DFT results

HSE06 run on AgCuMn2O4 (P-6m2) (remark: not the ground state) finished: density of states within about 0.2 eV of the Fermi level = 0.178 states/eV per atom, spin polarisation near the Fermi level = 100 %, largest spin moment on one atom = 3.792 μB
HSE06 run on Ta5NbN6 (Imm2) finished: density of states within about 0.4 eV of the Fermi level = 0.085 states/eV per atom